| crystal | space group | case | method | remark | result |
|---|---|---|---|---|---|
| 4H-silicon carbide | P63mc | Co dopant on a Si site (CoSi), 4H polytype, charge -1, spin 2, on the hexagonal site of Si, about Cs symmetry, nucleus: Si with 4 C at 1.85 to 1.90 Å, 3.07 Å from the atom with the most spin, mean of 3 alike | r2SCAN on HSE06 geometries | the ground state is unsure | net spin within the atom's Voronoi cell 0.025 electrons |
| diamond cubic silicon | - | substitutional vanadium dopant, charge -1, spin 1, about Td symmetry, nucleus: Si with 4 Si at 2.34 to 2.36 Å, 3.88 Å from the atom with the most spin, mean of 12 alike | HSE06 | - | net spin within the atom's Voronoi cell 0.002 electrons; local s-channel spin population (PAW-sphere projection) 0.002 electrons; p contribution to the site's PAW-sphere spin magnetisation 0.002 electrons; d-orbital spin population in the atom's PAW sphere -0.001 electrons |